Compound & Symmetry & System & Theory & Remark & Result \\
\hline
bare rutile TiO2(110) & - & ordered monolayer of the amine C12H27N (R-NH2 → RNH2*, R = dodecyl), 5.23 molecules per nm², 2 per cell & rev-vdW-DF2 & this kind of calculation missed its lab check; sensitive to the slab's thickness; not every molecule is bonded to the surface & film thickness from the topmost atom of the uncoated substrate to the topmost atom of the monolayer, ignoring hydrogen 15.4 Å \\
Si2N2O & Cmc21 & N on O's site next to N on O's site, in its lowest form at each charge & HSE06 & not checked against measurements & ΔE_form at ε_vol = -1.5% (hydrostatic), q = +2, EF at VBM 113 meV; ΔE_form at ε_vol = +1.5% (hydrostatic), q = +2, EF at VBM -122 meV; strain-induced shift in formation energy under -2% in-plane biaxial strain on (001), q = +2, EF = E_VBM 219 meV; strain-induced shift in formation energy under +2% in-plane biaxial strain on (001), q = +2, EF = E_VBM -376 meV; strain-induced shift in formation energy for charge state q = +2 with EF at the valence band maximum, uniaxial stress along [100], ε = -1% -43 meV; strain-induced shift in formation energy for charge state q = +2 with EF at the valence band maximum, uniaxial stress along [100], ε = +1% 25 meV \\
hexagonal La2O3(0001) hydroxylated to 10.0 OH groups/nm² & - & C atom (in C9H24HfN3; bonded to 3 H and N; one of 3 alike) of the adsorbed product of the step O-H* + Hf(NEtMe)4 → O-Hf(NEtMe)3* + HNEtMe, coverage 0.83 per nm² & r²SCAN+rVV10 & one of several forms of this termination; the surface is metastable, as it has a lower form; the product may have lower forms & minimum bond distance r_min(C–H) 1.09 Å; longest C–H bond length 1.10 Å; length of the C–N bond 1.45 Å; z − z(top heavy atom of the adsorbate-free surface) 2.6 Å \\
α-cristobalite SiO2(101) with 4.9 single silanols per nm² & - & C atom (in C8H17CoN2; bonded to 3 H and C; C-C 1.52 Å; one of 4 alike) of the adsorbed product of the step O-H* + Co(iPr-amd)2 → O-Co(iPr-amd)* + HiPr-amd (iPr-amd = N,N'-diisopropylacetamidinato), coverage 0.61 per nm² & PBEsol ΔSCF on r²SCAN+rVV10 geometries & its lab check passed, but had no case like this; the product may have lower forms & C 1s binding energy (referenced to the vacuum level of the adsorbate-free surface, calibrated to one measured line) 290.10 eV \\
monoclinic HfO2 & P21/c & N atom occupying an O lattice site complexed with a La atom occupying a Hf lattice site (N_O–La_Hf), charge -1, spin 1/2, on the O site with 4 Hf at a mean 2.20 Å, about C1 symmetry & DD-PBE0 on HSE06 geometries & this charge is never the stable one & integrated spin density summed over all Hf sites -0.01 electrons; integrated spin density summed over all La sites 0.05 electrons; integrated spin density summed over all N sites 0.80 electrons; integrated spin density summed over all O sites 0.15 electrons \\
CH3* dissociation to CH2* and H* on Mo/Si-terminated t-MoSi2(110) & - & - & harmonic transition-state theory on RPBE//rev-vdW-DF2 & - & decadic logarithm of the forward rate coefficient in s⁻¹ at 200 °C 8.3; decadic logarithm of the forward rate coefficient in s⁻¹ at 300 °C 9.2; decadic logarithm of the forward rate coefficient in s⁻¹ at 400 °C 9.8; log10 of the site-normalized backward rate constant in s⁻¹ at unit coverages, 300 °C 8.2 \\
gallium zinc oxide (amorphous, 1 Ga per 1 Zn) & - & O atom (neighbours Ga at 1.85 Å (which has 4 O), Zn at 1.89 Å (4 O), Zn at 1.98 Å (4 O), Ga at 2.17 Å (5 O); 2.5 Å from the defect) at interstitial H (charge -1; as H on metal; nearest metals Ga at 1.6 Å, Zn at 2.2 Å, Ga at 2.5 Å, Zn at 2.9 Å and Zn at 3.0 Å) & LAK on r²SCAN geometries & such values missed their lab check; a learned potential made the glass; usually not the lowest form at this charge & oxygen-17 quadrupolar coupling C_Q -1.99 MHz; η (EFG) 0.60 \\
surface reaction of adsorbed Zr(CH3)Br3 with adsorbed H, giving adsorbed ZrBr3 and CH4, on the Al-terminated (110) face of D0₂₃-type ZrAl3 & - & - & optB88-vdW//rev-vdW-DF2 & the same calculation in rev-vdW-DF2 missed its lab check & activation energy Ea (reference: reactants adsorbed separately) 0.98 eV \\
uncovered (111) face of copper & - & N atom (in NH2; bonded to 2 H, and to 2 Cu of the surface) of the adsorbed product of the step NH3 → NH2* + H* (NH3 dissociates at a bond to H), coverage 1.14 per nm² & PBEsol ΔSCF on r²SCAN+rVV10 geometries & not checked against measurements; the product may have lower forms & N 1s BE shift from N with 3 bonded H neighbors in NH3 vapor (WF of the adsorbate-free surface added) -2.95 eV \\
F-43m InAs containing 5.6×10²⁰ cm⁻³ of Sb_As defects (3.12% of As sites) & - & periodic array of neutral dopants, at the undoped r2SCAN+rVV10 lattice, no spin-orbit coupling & r2SCAN & not checked against measurements & conduction-band velocity normalised to the undoped value, after correction for supercell folding, at the energy to which one electron per dopant would fill the band 1; spectral weight of the unfolded conduction band at the level corresponding to one electron per dopant 96 %; Sb character of the conduction band at the Fermi level corresponding to one electron per dopant 1.3 %; contribution of the replaced host atom to the conduction band before doping, at the Fermi level for one electron per dopant 1.1 % \\
vacant O site near the interface between SiO2 and relaxed Si0.25Ge0.75(001) & - & 1.4 Å into the amorphous SiO2 from interface 1, total charge 0, reaction: Si-Si + H2 → Si-H + H-Si & RPBE + transition-state theory with a kT/h prefactor & one path at one site in one model; the reactants have a lower arrangement; not checked against measurements & log10 of the forward rate constant (s⁻¹) from the ZPE-corrected barrier at 125 °C -19.5; log10 of the forward rate constant (s⁻¹) from the ZPE-corrected barrier at 400 °C -6.0 \\
cristobalite-like GeSe2 & I-42d & Li atom occupying a Ge lattice site (Li_Ge) & r²SCAN+rVV10 & this charge state isn't settled & closest lithium–selenium distance, charge state +3 2.59 Å; Li dopant offset from the lattice site at q = +3 2.54 Å; closest lithium–selenium distance, charge state +2 2.54 Å; Li dopant offset from the lattice site at q = +2 2.55 Å; closest lithium–selenium distance, charge state +1 2.59 Å; Li dopant offset from the lattice site at q = +1 2.15 Å \\